DFT results

At the r²SCAN+rVV10 level, rhombohedral H2 Te1 Tl2 (R-3m, #166) shows a calculated smallest direct gap including spin–orbit coupling (SOC) of 0.83 eV.
At the r²SCAN+rVV10 level, monoclinic C8H12Cl3N5Os (C2/c, #15) shows a calculated smallest direct gap including spin–orbit coupling (SOC) of 2.12 eV.
According to r²SCAN+rVV10, Tl3NbSe2S2 (Fmm2) has a calculated smallest direct gap including spin–orbit coupling (SOC) of 1.76 eV.
At the r²SCAN+rVV10 level, monoclinic B2 Br8 Pb1 (C2/c, #15) shows a calculated smallest direct gap including spin–orbit coupling (SOC) of 2.91 eV.